Computed values

Q: What does r²SCAN+rVV10 with HSE06 band edges give for H_i in Mg2BaSb2 (P-3m1) (in the growth regime where the defect forms most readily)?
A: The formation energy at the VBM for charge state +1 is 1.14 eV and the formation energy at the VBM for charge state -1 is 1.96 eV.